Calculated properties

TASK predicts that In_Al defect near the interface between amorphous Al2O3 and the amorphous InGaZn4O7 beneath it (0.3 Å into the amorphous Al2O3 from interface 2, at a site bonded to 4 O) (remark: one site in one model; shallow levels aren't counted) has a most stable charge state over the full EF range of the a-InGaZn4O7 bandgap of 0.00 e.